Calculated properties

triply O-backbonded Si dangling bond near the interface of nitrogen-incorporated SiO2 on Si(001), depth in a-SiO2 = 5.9 Å, relative to interface 1
functional: HSE
remark: one site in one model; this method missed its lab check
effective correlation energy U (charge 0): 1.67 eV